First-principles data

ordered Mg₀.₅Zn₀.₅Se (P4̄m2) (under +1.5% shear between [100] and [001]) was studied in DFT-PBEsol, where its frequency of the lowest Γ-point optical mode (negative values denote imaginary frequencies) equals 69.31 cm⁻¹, its lattice thermal conductivity at 300 K, averaged over x, y and z equals 12.34 W/(m·K), its κ_ph(300 K) perpendicular to the c axis equals 13.12 W/(m·K), its c-axis lattice thermal conductivity at 300 K equals 10.78 W/(m·K) and its average κ_L at 300 K (isotopically pure) equals 12.93 W/(m·K).
In₃SiCN₃ (Pm) (in the Ga₃SiCN₃ lattice) was studied in SCAN+rVV10, where its calculated min. direct gap equals 2.104 eV.